the reaction CN* → C* + N* on Al/Co-terminated CoAl(110) precovered with 4.4 N per nm², 0.91 nm² cell; harmonic transition-state theory on rev-vdW-DF2 (remark: this method missed its lab check on clean surfaces' barriers; the program warned about an electronic state; the layer rearranges into a higher form than its reference, and a lower one may exist; the surface itself rearranges); log10 of the reverse rate coefficient in s⁻¹ per surface site at 300 °C, for unit coverages of the reacting species 3.3
interstitial H near the interface of amorphous Al2O3 on ZnO(11-20), 1.8 Å into the amorphous Al2O3 from interface 1, bonded to 1 O at charge +1, bonded to 1 Al at charge -1; TASK (remark: one site in one model; a metastable level in HSE06; the same calculation in HSE06 missed its lab check); thermodynamic charge-state transition energy (0/-1) from the valence band top of ZnO 0.62 eV
hydroxylated rutile SnO₂(110) with terminal OH groups at 4.7 per nm² and bridging OH groups at 4.7 per nm², surface Sn atom (bonded to 5 O, and to O of the adsorbate; 1.9 Å below the adsorbate-free surface's top heavy atom) beside the adsorbed product of the step OH* + AcOH → OAc* + H2O, coverage 0.78 per nm²; PBEsol ΔSCF on r2SCAN+rVV10 geometries (remark: its lab check passed, but had no case like this; its calibration, in a metal, may not carry over; the product may have lower forms); Sn 3d5/2 core ionization energy (relative to the vacuum level of the surface with no adsorbate, calibrated using one experimental peak) 492.00 eV
Sr₅Hf₄O₁₃ in the Ruddlesden-Popper structure, stress-free, space group Cmc21, the ideal Ruddlesden-Popper cell's axes a ≤ b; DFT (LDA) (remark: not checked against measurements); average Hf polar off-centering along a 0.008 Å; polar displacement parallel to b averaged over hafnium sites 0.008 Å; mean Hf polar displacement along the c axis 0.000 Å; ionic polarisation (point-charge model, formal valences) 3.3 μC/cm²
non-crystalline In-Zn oxide of metal composition In:Zn = 2:1, In atom (neighbours O at 2.07, 2.11, 2.21 and 2.24 Å; H at 1.75 Å; nearest metal Zn at 3.25 Å; 1.75 Å from the defect) at an O vacancy holding two H (charge 0; as two H on metals; the missing O was bonded to 4 In; nearest metals In at 2.1 Å, In at 2.3 Å, In at 2.4 Å, In at 2.8 Å and Zn at 3.7 Å); LAK on r2SCAN geometries (remark: such values missed their lab check, which had only other elements; a learned potential made the glass); ¹¹⁵In quadrupolar coupling constant C_Q -212 MHz; η (EFG) 0.78
second transition state (TS2) on the pathway in which H₂PO₄⁻ attacks Si(CH₃)(OH)₂-NHSiH₃ (a cluster representing SiCN) in water and breaks its Si–N bond, 3 further explicit waters, etchant at 1 mol/L, associative path; at this point: Si-N breaks; B3LYP-D4/C-PCM; interatomic distance r(Si-N) for the bond to the departing group 2.288 Å; unsigned wavenumber of the imaginary mode 57 cm^-1
monoclinic HfO₂, S at the O position, charge +2, at a 3-fold site of O, C1 symmetry, atom: the defect's S, with 1 O and 3 Hf as neighbours; DFT (r2SCAN); single-atom spring constant k_max along the stiffest direction with all other atoms clamped 25.6 eV/Å²; on-site force constant along the intermediate principal axis (all other atoms fixed) 15.2 eV/Å²; on-site IFC (softest axis, other atoms fixed) 9.40 eV/Å²
reaction H2* → 2 H* on Si-terminated PtSi(011) (axes b < a < c) precovered with 12.7 Pt per nm², 1.58 nm² cell; harmonic transition-state theory on rev-vdW-DF2 (remark: this method missed its lab check on clean surfaces' barriers; the surface itself rearranges; the layer rearranges into a lower form than its reference; it may split as it lands; the layer has a lower arrangement that the search missed; counts from the reactant's rearranged layer; the layer is metastable); 200 °C forward rate constant, log10(k/s⁻¹) 13.0; 300 °C forward rate constant, log10(k/s⁻¹) 13.1; 400 °C forward rate constant, log10(k/s⁻¹) 13.1
non-crystalline SiO₂ carrying 4.1 fluorine atoms per nm² of surface, surface Si atom (bonded to 3 O and F, and to O of the adsorbate; 1.3 Å below the adsorbate-free surface's top heavy atom) beside intact adsorbed Hf(MeCp)2Me(OMe), coverage 0.69 per nm²; HSE06 ΔSCF on r2SCAN+rVV10 geometries (remark: its lab check passed, but had no case like this; one small patch, and a learned potential made the glass; the surface is metastable, as it has a lower form; partly dissociated, with a bond stretched by over 18%); Si 2p3/2 core ionization energy (relative to the vacuum level of the surface with no adsorbate, calibrated using one experimental peak) 109.41 eV; Si 2p3/2 binding energy shift relative to the substrate peak -0.16 eV
bare InP(110), C atom (bonded to 3 H and Si; one of 3 alike) of intact adsorbed SiMe3(NMe2), coverage 0.68 per nm²; HSE06 ΔSCF on r2SCAN+rVV10 geometries (remark: its lab check passed, but had no case like this); C 1s core ionization energy (relative to the vacuum level of the surface with no adsorbate, calibrated using one experimental peak) 289.49 eV
TiSi in Pnma, no. 62, randomly located silicon vacancy defects (V_Si), 3.1 per 100 lattice sites, or 6% of the Si sites, begun with parallel moments; DFT-PBEsol (remark: relaxed without spin); N(EF) 0.56 states/(eV atom)
H interstitial in amorphous In-Hf-Zn-O (In:Hf:Zn = 3:1:2), charge -1, as a hydroxyl whose O is bonded to In at 2.16 Å, In at 2.29 Å, In at 2.32 Å, with the next O 1.98 Å from H; DFT (r2SCAN) (remark: a learned potential made the glass; this method's wavenumbers just missed their lab check); ν_O-H (harmonic) 3351 cm^-1; O–H bond distance 0.985 Å; Bader net charge on hydrogen 0.59 e
fluorine substituting for oxygen in amorphous indium gallium zinc oxide (In:Ga:Zn = 2:1:1), mean over sites; HSE06 (relaxed in HSE06) (remark: a learned potential made the glass; not checked against measurements; a lower hop is often missed; one hop doesn't show how mobile it is); minimum migration barrier for a single F hop in the +1 charge state 1.86 eV
MgO in Fm-3m, Pd on Mg's site, charge -1, spin 1/2, about D4h symmetry, nucleus: Mg with 6 O at 2.09 to 2.13 Å, 2.95 Å from the atom with the most spin, mean of 4 alike; hybrid DFT (HSE06) (remark: the isotropic part lacks core polarization); smallest-magnitude principal value of the ²⁵Mg hyperfine tensor 0.24 MHz; magnesium-25 hyperfine interaction along the principal axis of second-strongest coupling 0.62 MHz; largest-magnitude ²⁵Mg A-tensor eigenvalue 0.70 MHz
slab model of the tetragonal Hf₀.₅Zr₀.₅O₂ (100) surface (P42/nmc, free-standing, 8 cation layers), indexed on a 3.6 × 3.6 × 5.2 Å cell, Hf and Zr in alternate planes, with 3 HF taken up on each face per 37 Å² cell; r2SCAN on r2SCAN+rVV10 geometries (remark: not checked against measurements); parent-crystal ΔE vs. bulk monoclinic (P21/c) 113.7 meV per cation
zinc-blende SiC, Si interstitial, net spin 1 μB at charge +3 and 2 μB at charge +2; DD-r2SCAN (remark: the spin is unsure; depends on the cell's size; such values missed their lab check); ΔE_rel at q = +3, initial geometry q = +2 0.15 eV; S (q = +3, from the q = +2 geometry) 1.7; energy of the effective phonon mode at charge +3, 1D configuration coordinate for the +3/+2 transition 64 meV; ΔE_rel at q = +2, initial geometry q = +3 0.13 eV; S (q = +2, from the q = +3 geometry) 1.6; energy of the effective phonon mode at charge +2, 1D configuration coordinate for the +3/+2 transition 53 meV